- MgScHf in P4/nmm: r²SCAN mass per unit volume 5.979 g/cc, mean nearest-neighbor separation 3.136 Å, a-axis lattice constant 3.209 Å, lattice constant c 13.36 Å, average Hf-site bond length (12 nearest neighbors) 3.178 Å
- FrCs2I3Br6 in C2/m: r²SCAN mass per unit volume 4.528 g/cc, mean nearest-neighbor separation 2.989 Å, a-axis lattice constant 17.81 Å, b lattice parameter 6.617 Å, lattice constant c 8.791 Å, conventional unit cell angle β 107.3 °
- WRuAg2 in Ama2: r²SCAN mass per unit volume 12.78 g/cc, mean nearest-neighbor separation 2.575 Å, a-axis lattice constant 4.553 Å, b lattice parameter 9.552 Å, lattice constant c 5.981 Å, average Ag-site bond length (12 nearest neighbors) 2.881 Å
- Sr2ZnAsSb in P21/m: HSE06 mass per unit volume 4.606 g/cc, mean nearest-neighbor separation 2.696 Å, a-axis lattice constant 7.766 Å, b lattice parameter 4.473 Å, lattice constant c 9.493 Å, conventional unit cell angle β 107.0 °
- BeSiAs2 in Pna21: HSE06 mass per unit volume 4.116 g/cc, mean nearest-neighbor separation 2.274 Å, a-axis lattice constant 6.488 Å, b lattice parameter 7.504 Å, lattice constant c 6.196 Å, average As-site bond length (4 nearest neighbors) 2.306 Å
- ordered Ba2MgSb1.5As0.5 in Cm: r²SCAN mass per unit volume 4.623 g/cc, mean nearest-neighbor separation 3.064 Å, a-axis lattice constant 18.05 Å, b lattice parameter 4.813 Å, lattice constant c 8.585 Å, conventional unit cell angle β 90.58 °
- KPdO6Br in P312: r²SCAN mass per unit volume 4.095 g/cc, mean nearest-neighbor separation 1.925 Å, a-axis lattice constant 4.996 Å, lattice constant c 6.030 Å, average K-site bond length (6 nearest neighbors) 2.705 Å
- Ta4Nb2Mo3W3 in I4/mmm: r²SCAN mass per unit volume 14.48 g/cc, mean nearest-neighbor separation 2.788 Å, a-axis lattice constant 4.558 Å, lattice constant c 19.32 Å, average distance from Mo to its 8 nearest neighbors 2.790 Å, average distance from W to its 8 nearest neighbors 2.790 Å
- fluorite-type iron disilicide, under biaxial strain of +3.6% in the (001) plane: r²SCAN mass per unit volume 4.754 g/cc, mean nearest-neighbor separation 2.337 Å, shortest bond length from Si to its first coordination sphere 2.337 Å, maximum distance from Si to its first-shell neighbors 2.337 Å, lattice strain perpendicular to the (001) planes -4.423 %; vs measured: unstrained FeSi2 (Cmce): density 4.9 g/cm³ (300 K)
- TiO2 in C2/m: HSE06 mass per unit volume 3.808 g/cc, mean nearest-neighbor separation 1.902 Å, a-axis lattice constant 5.573 Å, b lattice parameter 8.252 Å, lattice constant c 5.217 Å, conventional unit cell angle β 119.5 °; vs measured: TiO2 (tetragonal): density 4.26 g/cm³ (colourless tetragonal form)
- ordered Cs0.5Li0.5H in R3m: r²SCAN mass per unit volume 3.077 g/cc, mean nearest-neighbor separation 2.556 Å, a-axis lattice constant 3.657 Å, lattice constant c 19.83 Å, average Li-site bond length (6 nearest neighbors) 2.422 Å
- In4GaP4Bi in Imm2: r²SCAN mass per unit volume 5.348 g/cc, mean nearest-neighbor separation 2.557 Å, a-axis lattice constant 4.213 Å, b lattice parameter 4.214 Å, lattice constant c 30.15 Å, average Bi-site bond length (4 nearest neighbors) 2.829 Å